Simulation summary

[r2SCAN+rVV10] CsCdAsS3 in P2_1/c, no. 14: valence-band hole effective mass at an angle of 2° to the reciprocal axis c* = 2.5 mₑ, effective hole mass along a direction 2° from the a axis = 7.6 mₑ, m*_h,b = 9.7 mₑ
[r2SCAN] Sr2GdBiO6 in P2_1/c, no. 14: m*_h,b = 0.98 mₑ, m_h* along a = 1.6 mₑ, effective hole mass along the ab-plane normal = 25 mₑ
[r2SCAN+rVV10] C19H20O in Cmc2_1, no. 36: effective hole mass along the crystallographic c axis = 30 mₑ
[r2SCAN+rVV10] Sr3O2I2 in C2/m, no. 12: m*_h,b = 3.2 mₑ, effective hole mass along a direction 5° from the a axis = 9.7 mₑ